Simulation summary

Within r²SCAN+rVV10//rev-vdW-DF2, atomic H adsorbed on Al-terminated RuAl(100) precovered with 5.6 I per nm² (1.07 nm² cell) (remark: the same calculation in rev-vdW-DF2 missed its lab check on clean surfaces) is found to have a formation energy (against H2(g)) of -0.33 eV and a change in adsorption energy from the clean surface (positive if weaker) of -0.23 eV.

SiH3 adsorbed on Mo(321) precovered with 6.3 I per nm² (1.11 nm² cell) was studied in rev-vdW-DF2 (remark: this method missed its lab check on clean surfaces), where its formation energy (against SiH4(g) and H2(g)) equals -1.62 eV and its change in adsorption energy from the clean surface (positive if weaker) equals 0.82 eV.

SiCl adsorbed on Rh(100) was studied in rev-vdW-DF2 (remark: this method missed its lab check), where its formation energy (against SiH4(g), HCl(g) and H2(g)) equals -3.57 eV.

Within HISS, interstitial oxygen near the interface between SiO₂ and Si(111) (depth 0.7 Å into Si measured from interface 1, 2 Si neighbours bonded at charge 0, 2 Si at charge -2, Fermi energy at the Si VBM, O₂-molecule reference) (remark: one site in one model; its rebonding leaves an atom further out short of a bond; not checked against measurements) is found to have a formation energy (charge -1) of 0.26 eV and a formation energy (charge -2) of 1.95 eV.

SiH3 adsorbed on Co/Si-terminated CoSi(100) precovered with 3.2 Me-amd per nm² (1.56 nm² cell, Me-amd: N,N'-dimethylacetamidinate) was studied in rev-vdW-DF2 (remark: this method missed its lab check on clean surfaces; the layer has a lower arrangement that the search missed), where its formation energy (against SiH4(g) and H2(g)) equals -0.78 eV.

N substituting for O near the a-SiO₂/a-InGaZnO₄ interface (3.0 Å into the amorphous InGaZnO4 from interface 1, at a site bonded to 1 Ga + 1 In + 2 Zn, Fermi level at the VBM of amorphous InGaZnO4, against N2 molecules and O2 molecules) was studied in hybrid DFT (HSE06) (remark: one site in one model; includes a wider rearrangement of the stack; not converged with the cell's size; an unsure charge correction; not checked against measurements), where its formation energy (charge +5) equals -7.35 eV and its formation energy (charge +4) equals -4.11 eV.

PtO(cod) adsorbed on Pt(111) (cod: 1,5-cyclooctadiene) was studied in optB88-vdW//rev-vdW-DF2 (remark: the same calculation in rev-vdW-DF2 missed its lab check), where its formation energy (against Pt(s), CH4(g), H2O(g) and H2(g)) equals 7.47 eV.

Within DD-PBE0, the N_O defect in a-In-Ga-O (In/Ga = 1/5) (at an O site with original Ga–O bond lengths of 1.84, 1.85 and 2.14 Å, EF at the CBM, referenced to ½N₂ and ½O₂) (remark: a learned potential made the glass; not checked against measurements, and a related check on crystals missed; one site in one model) is found to have a formation energy (charge +1) of 5.98 eV and a formation energy (charge -1) of 3.26 eV.

Within hybrid DFT (HSE06), N substituting for O near the a-HfO₂/a-InGaZn₄O₇ interface (1.7 Å into the amorphous HfO2 from interface 2, at a site bonded to 3 Hf, Fermi level at the VBM of amorphous InGaZn4O7, against N2 molecules and O2 molecules) (remark: one site in one model; includes a wider rearrangement of the stack; not checked against measurements) is found to have a formation energy (charge -1) of 7.12 eV.

Within HISS, F on O's site in amorphous InGaZnO4 of low density (5.53 g/cm³) (at an O site originally bonded to Ga at 1.90 Å, Zn at 2.02 Å, In at 2.11 Å, Zn at 2.12 Å, Fermi level at the conduction band minimum, against ½F2 and ½O2) (remark: a learned potential made the glass; not checked against measurements; one site in one model; it settled at another place or with other bonds) is found to have a formation energy (charge +1) of -0.82 eV.

SiI₂OCH₃ adsorbed on Si-terminated NbSi₂(101̄2) precovered with 11.7 O per nm² (lateral cell area: 1.53 nm²) was studied in optB88-vdW//rev-vdW-DF2 (remark: the same calculation in rev-vdW-DF2 missed its lab check on clean surfaces; the surface itself rearranges; the layer rearranges into a lower form than its reference; may include a further rebuilding of the surface), where its formation energy (against CH4(g), H2O(g), SiH4(g), HI(g) and H2(g)) equals -3.07 eV.

Within rev-vdW-DF2, CH2OH adsorbed on Si-terminated HfSi(210) (axes b < c < a) (remark: this method missed its lab check) is found to have a formation energy (against CH4(g), H2O(g) and H2(g)) of 0.96 eV.

atomic H on Ni₂Si(100) (δ phase, axes b < a < c, Ni-terminated) precovered with 15.3 Si per square nanometre (lateral cell area: 1.05 nm²) was studied in r²SCAN+rVV10//rev-vdW-DF2 (remark: the same calculation in rev-vdW-DF2 missed its lab check on clean surfaces), where its formation energy (against H2(g)) equals -0.40 eV and its change in adsorption energy from the clean surface (positive if weaker) equals -0.06 eV.

SiHI₂* on N(CH₃)₂-precovered Si-terminated t-MoSi₂(112) (4.0 N(CH₃)₂ per nm²) (lateral cell area: 1.24 nm²) was studied in optB88-vdW//rev-vdW-DF2 (remark: the same calculation in rev-vdW-DF2 missed its lab check on clean surfaces; the surface itself rearranges), where its formation energy (against HI(g), SiH4(g) and H2(g)) equals -1.63 eV.

Within rev-vdW-DF2, Al-terminated NiAl(100) slab carrying adsorbed Ni(CH₃N(CH₂)CH₂CH₂N(CH₃)CH₃) (remark: this method missed its lab check) is found to have a formation energy (against Ni(s), CH4(g), NH3(g) and H2(g)) of 3.32 eV.

Within DFT (r2SCAN), interstitial O near the a-HfO₂/a-In₃GaZn₂O₈ interface (0.5 Å into the amorphous In3GaZn2O8 from interface 2, bonded to 1 Hf + 1 O + 2 Zn at charge 0, bonded to 2 Hf + 1 Zn at charge -2, Fermi level at the VBM of amorphous In3GaZn2O8, against O2 molecules) (remark: one site in one model; includes a wider rearrangement of the stack; the defect moves or rebonds away from this site; not checked against measurements) is found to have a formation energy (charge -1) of 2.53 eV and a formation energy (charge -2) of 2.11 eV.